Q: What does r²SCAN+rVV10 with HSE06 band edges give for Ca3SnO (100) on tetragonal HfO2 (001)?
A: The valence band offset E_v(Ca3SnO) − E_v(HfO2) is 5.80 eV and the conduction band offset E_c(Ca3SnO) − E_c(HfO2) is -0.259 eV.